Simulation summary

formula & space group & method & remark & result \\
\hline
ordered GeS$_{1.25}$Te$_{0.25}$Se$_{0.5}$ & Cm, #8 & r2SCAN & - & atomic volume 21.7 Å³ per atom \\
Re$_{3}$N & P$\bar{6}$m2, #187 & r2SCAN & doubtful: the k-mesh, or the interpolation on it, may be too coarse & density of states within about 0.2 eV of the Fermi energy 0.424 states/eV per atom; mean Fermi speed 6.237 10⁵ m/s \\